Calculated properties

When YSnSi (space group Fdd2) is calculated with PBEsol, the volume is 23 Å³/atom.
We ran HSE06 on LaO2 (space group C2/m) and found that its volume is 15 Å³/atom.